Simulation summary

The (100) surface of Sc4P3 (I4/mmm) was studied in r²SCAN, where its work function equals 3.72 eV.
a Ti₆PbC₅(0001) slab (P6₃/mmc, no. 194) was studied in r²SCAN, where its work function equals 4.73 eV.